formula	symmetry	experimental value	functional	incompressibility [GPa]
Ca2IrGe2	C2/m	-	r²SCAN	72
Fe4Ni intermetallic	Fmmm, no. 69	Fe0.8Ni0.2 (alloy, ε (hcp), P63/mmc): bulk modulus = 171.8 GPa (high-pressure phase, extrapolated to zero pressure, diamond-anvil XRD)	r²SCAN	181
Sc3Te	Cmcm	-	r²SCAN	69
SrFeSbO5	Pbam	-	r2SCAN+U	121
Mn3Al2B2 (manganese aluminum boride)	Cmmm, no. 65	-	r²SCAN	119
Mn2AlGe	I4mm	-	r²SCAN	80
ScMn2BC	Cmcm, no. 63	-	r²SCAN	170
indium gallium zinc oxide (ZnInGaO4)	R3m, no. 160	-	r²SCAN	181
lithium permanganate (LiMnO4)	P2_1/c, no. 14	-	r2SCAN+rVV10	40
SnGeO4	Cmmm, no. 65	-	r²SCAN	230
CsNbSBr4	C2	-	r2SCAN+rVV10	14
V(BF4)2	C2/m	-	r2SCAN+U+rVV10	22
LiAgGa2Se4 (lithium silver gallium selenide)	I-4, no. 82	-	r2SCAN+rVV10	50
Co8Ni	I4/mmm	-	r2SCAN+rVV10	212
quadruple perovskite GdCu3Fe4O12	-	-	r2SCAN+U	209
arsenopyrite-type RuSbTe	-	-	r²SCAN	118
Mn2Be3B2 (manganese beryllium boride)	C2/m, no. 12	-	r²SCAN	168
Ta6Fe7	R-3m	-	r²SCAN	194
γ-LiAlSiO4	-	-	r²SCAN	61
InAl(BO3)2	R-3, no. 148	-	r²SCAN	199
double perovskite strontium aluminum niobate	-	-	r²SCAN	185
Li2Si	R-3m	-	r²SCAN	34
ZnNi2O4 (zinc nickel oxide)	I4_1/a, no. 88	-	r²SCAN	199
Co5Pt7	Cm	-	r²SCAN	221